TiN(100), starting from the clean surface, with 1.4 N per nm² each exchanged for 3 Cl (0.71 nm² supercell) was studied in rev-vdW-DF2//r2SCAN+rVV10, where its surface work function equals 5.30 eV and its work function change upon surface modification equals 2.11 eV.
bare C54-TiSi2(001) (1.57 nm² cell) was studied in r2SCAN+rVV10 (remark: the slab has a lower form), where its work function (WF) equals 3.84 eV.